Calculated properties

With PBE0@PBE, we obtain for rhombohedral ClCsO<sub>3</sub> (R3m) (+1.5% equibiaxial strain in (11-20), other strain components zero) a calculated smallest direct gap of 7.877 eV.
Calculations on tetragonal BaBiNaO<sub>6</sub>Zr (P4<sub>2</sub>/mmc) with MACE-MPA-0 (machine-learned potential) yield a highest zone-centre vibration of the computed cell of 744.0 cm⁻¹ and an energy relative to the F-43m order of -0.791 meV/atom.